Computed values

Hg5S2Se2Te (Imm2) | SevenNet-l3i5 (machine-learned potential) | bulk modulus: 42 GPa
BaVO3 (Pm-3m) | GGA-PBE | bulk modulus: 149 GPa
TiC (titanium(IV) carbide) (Fm-3m), in the TiN lattice | PET-OMAD-S (machine-learned potential) | bulk modulus: 259 GPa; vs measured: unstrained TiC (Fm-3m): bulk modulus 241 GPa (single crystal, 298 K)
ordered In0.5Al1.5O3 (R3) | MACE-MPA-0 (machine-learned potential) | bulk modulus: 202 GPa
Na3NbSe4 (I-43m) | DFT-LDA | bulk modulus: 28 GPa
TiWN (P31m) | PET-MAD-S 1.6 (machine-learned potential) | bulk modulus: 251 GPa
ordered SnTe1.5Se0.5 (R-3m) | SevenNet-l3i5 (machine-learned potential) | bulk modulus: 20 GPa
GeSi5C5Sn (Cm) | MACE-MPA-0 (machine-learned potential) | bulk modulus: 145 GPa
fcc copper | MEAM (force field) | bulk modulus: 142 GPa; vs measured: bulk modulus 137.8 GPa
rutile WO2 (P42/mnm) | GGA-PBEsol | bulk modulus: 313 GPa
GdGa2AlO6 (Cm) | MACE-MPA-0 (machine-learned potential) | bulk modulus: 128 GPa
RuRhAl2 (P4/mmm) | PET-OMat-S (machine-learned potential) | bulk modulus: 192 GPa
HfVTaN3 (P3m1) | PET-OMat-S (machine-learned potential) | bulk modulus: 258 GPa
Ti3NbC4 (P-43m) | PET-OMat-S (machine-learned potential) | bulk modulus: 163 GPa
PdRu3Si4 (Amm2) | MACE-MPA-0 (machine-learned potential) | bulk modulus: 168 GPa
Zr3Si3N8 (R3) | GGA-PBE | bulk modulus: 150 GPa
KLi6Sc (R-3m) | PET-OMat-S (machine-learned potential) | bulk modulus: 10 GPa
fcc gold | MS2 | bulk modulus: 178 GPa; vs measured: bulk modulus 180 GPa (fcc)
zincblende indium monoantimonide | GGA-PBE | bulk modulus: 37 GPa; vs measured: bulk modulus 45.6 GPa (zincblende, ultrasonic)
CdHgZnTe3 (P3m1) | Stillinger-Weber (force field) | bulk modulus: 46 GPa
ordered Ge0.5Si0.5C (P3m1) | GGA-PBEsol | bulk modulus: 204 GPa
BiCrO3 (bismuth chromite) (R32) | PET-OMat-S (machine-learned potential) | bulk modulus: 142 GPa
CSi3 (R-3m) | DFT-LDA | bulk modulus: 131 GPa
ordered Na0.5Li0.5TaO3 (Fm-3m) | MACE-MPA-0+D3(BJ) (machine-learned potential) | bulk modulus: 194 GPa